Computed values

crystal; theory; Ec(top layer) - Ec(bottom layer) [eV]
PbI2 on PtTe2; r2SCAN+rVV10 with HSE06 band edges; -0.347
1L-BN/1L-Bi₂Te₂Se; r2SCAN+rVV10 with HSE06 band edges; 3.84
1L-TiNBr/1L-PtSe₂; r2SCAN+rVV10 with HSE06 band edges; -1.24
HfSe3 on Bi2Te3; r2SCAN+rVV10 with HSE06 band edges; 0.338
1L-CaFI/1L-ZrSeS; r2SCAN+rVV10 with HSE06 band edges; 3.11
1L-MoTeS/1L-W₀.₇₅Mo₀.₂₅Se₂; r2SCAN+rVV10 with HSE06 band edges; -1.11
1L-MgI₂/1L-WSi₂N₄; r2SCAN+rVV10 with HSE06 band edges; 0.454
CdBr2 on WSeTe; r2SCAN+rVV10 with HSE06 band edges; -0.392
1L-YOBr/1L-BiITe; r2SCAN+rVV10 with HSE06 band edges; 2.45
1L-WSe₂/1L-MoTeS; r2SCAN+rVV10 with HSE06 band edges; 1.18
1L-LaOI/1L-InSe; r2SCAN+rVV10 with HSE06 band edges; 1.58
WSeS on MoTe2; r2SCAN+rVV10 with HSE06 band edges; -0.246